Calculated properties

formula  space group  system  theory  remark  largest spin moment on one atom [μB]  measured
AuCrS2  R-3m  -2% biaxial strain in the (10-10) plane  r2SCAN+rVV10  -  2.851  -
NiAu2F8  C2/m  -  DSH  -  1.860  -
LiLu2RuO6  P2_1/c  -  BLYP  -  1.806  -
MoCdInF6  P312  -  PBEsol  -  1.903  -
VS2 (vanadium disulfide)  Pa-3  -  r²SCAN  -  2.474  -
Cs2SrMnI4Br2  I4/mmm  -  r2SCAN+rVV10  -  4.555  -
Mg3Ti4Al  P4/mmm  at the lattice parameters of Mg3Sc4Al  r²SCAN  doubtful: two programs disagree under PBEsol  1.175  -
ilmenite nickel titanate  -  +4.5% uniaxial deformation along [1-100], cell otherwise fixed  LDA  not the ground state  1.507  unstrained NiTiO3 (R-3): ordered moment 2.3 μB (for Ni, neutron diffraction)